DFT results

1. SrMg2MnN4 (Pmn21), (110) surface, ending in Sr over N: DFT-r2SCAN outward relaxation of surface Sr atoms relative to the slab center 0.14 angstrom
2. SmMg2H7 (P41212), (100) surface, ending in H (out of MgH2) over MgH (out of MgH2), 2 H, H, H, Sm2Mg2H2, H, H, 2 H, MgH2, MgH2 and 2 H: DFT-r2SCAN outward relaxation of surface H atoms relative to the slab center -0.05 angstrom
3. sodium copper trifluoride(010) (P21/c), F termination above F and Na: DFT-r2SCAN outward relaxation of surface F atoms relative to the slab center -0.26 angstrom
4. ruthenium silicide Ru2Si (C2/m), (20-1)-oriented surface, RuSi termination above Ru: DFT-r2SCAN outward relaxation of surface Si atoms relative to the slab center 0.07 angstrom, outward relaxation of surface Ru atoms relative to the slab center -0.10 angstrom
5. hafnium aluminum nitride Hf5Al3N (P63/mcm), (10-10)-oriented surface, Al termination above Hf: DFT-r2SCAN outward relaxation of surface Al atoms relative to the slab center 0.08 angstrom
6. Sc5TiN6 (C2/m), (131) surface, ending in Sc5TiN6 over Sc5TiN6: DFT-r2SCAN outward relaxation of surface N atoms relative to the slab center -0.03 angstrom, outward relaxation of surface Sc atoms relative to the slab center -0.05 angstrom, outward relaxation of surface Ti atoms relative to the slab center -0.20 angstrom
7. Cu1 Sb1 Se1(201) (Pnma), Cu termination above Sb: DFT-r2SCAN outward relaxation of surface Cu atoms relative to the slab center -0.79 angstrom
8. Bi2 O10 S1 Te2(310) (C2/c), Bi termination above BiO: DFT-r2SCAN outward relaxation of surface Bi atoms relative to the slab center -0.46 angstrom